{"formula": "bare TiN(100) slab", "case": "RuO4 adsorbed on a full inhibitor layer of acetic acid (bound by AcOH → C2H3O2* + ½ H2; 5.6 per nm²), less one molecule per cell,, 1.78 nm² cell", "xc": "optB88-vdW//r2SCAN+rVV10", "remark": "not checked against measurements; its electronic state is in doubt", "ΔE_ads for the molecularly adsorbed state (negative = stable) [eV]": -4.70}